Calculated properties

- Zr2ZnGa3 (space group R-3m): r2SCAN+rVV10 density of states within about 0.4 eV of the Fermi level 0.436 states/eV per atom
- NaCN₄H₃O (space group #51), B replacing C, substitution level 1/4: r2SCAN+D3(BJ) substitution energy 1.18 eV
- Zn₄STe₃ (space group #121), Cl replacing S, substitution level 1/4: TASK calculated widest gap near the Fermi level 2.506 eV, calculated gap between filled and empty levels 0.000 eV
- (110)-oriented TiCoNiGa surface (space group #216), 8.2 Å thick film: GGA-PBEsol work function 4.48 eV
- (110)-oriented ScHfIr₂ surface (space group #123), 4.4 Å thick film: optB88-vdW (remark: doubtful: it includes the strain energy of another functional's geometry) surface energy 1.89 J/m²
- KBr (space group #160): AFQMC cohesive energy 3.081 eV/atom; vs measured: KBr (NaCl structure, Fm-3m): cohesive energy 2.94 eV per atom
- HgZn5S3Te3 (space group P3m1): HSE06 calculated widest gap near the Fermi level 0.309 eV, calculated gap between filled and empty levels 0.309 eV
- Ba₅Pt₂In (space group #69), neutral missing In atom, simulation box of 32 atoms: r²SCAN mean outward shift of the defect site's first shell of neighbours 0.067 Å, largest shift of a host atom 0.179 Å
- AuCu₅ (space group #189): EAM (force field) volume 12.8 Å³ per atom
- Pd7Au2 (space group P-31m), neutral Au-on-Pd antisite (next to 2 Au and 10 Pd), 27-atom cell: r²SCAN density of states within about 0.4 eV of the Fermi level 1.299 states/eV per atom
- HfTaAl₄ (space group #216), neutral Al antisite on the Ta site, simulation box of 24 atoms: HSE06 density of states within about 0.4 eV of the Fermi level 0.331 states/eV per atom
- Zr₆C₂O (space group #58): SCAN+rVV10 density of states within about 0.4 eV of the Fermi level 0.705 states/eV per atom
- Si₅C (space group #36), N replacing C, substitution level 1/6: r²SCAN lattice constant a 3.605 Å, lattice constant b 9.704 Å, lattice constant c 12.23 Å, mean distance from the doped site to its 4 nearest neighbours 2.106 Å, change in volume per atom 0.050 %
- CoPt₂Ni₃ (space group #156): EAM (force field) shear modulus (Hill average) 59.50 GPa, Young's modulus (Hill average) 161.5 GPa, elastic constant C11 282.3 GPa, elastic constant C12 151.4 GPa, elastic constant C13 131.9 GPa, elastic constant C33 297.1 GPa
- La₄Ni₃Sb₈ (space group #115), neutral missing Ni atom (site 2 of 3), simulation box of 30 atoms: HSE06 (remark: doubtful) density of states within about 0.4 eV of the Fermi level 0.435 states/eV per atom
- AgAlSeS (space group #24): optB86b-vdW (remark: doubtful: the cell and its end members may not have kept one structure) energy of mixing from AgAlS2 and AgAlSe2 in the I-42d structure 4.755 meV/atom